formula; space group; system; theory; nuclear quadrupole coupling constant (NQCC) of gallium-69 [MHz]; N↑ − N↓ in the atom's Voronoi cell [electrons]
wurtzite gallium mononitride; #186; Cd_{Ga}–Cd_{Ga}, charge +1, spin 3/2, about C1 symmetry, nucleus: Ga with 4 N at 1.94 Å, 3.86 Å from the atom with the most spin; PBEsol on HSE06 geometries; 6.39; 0.001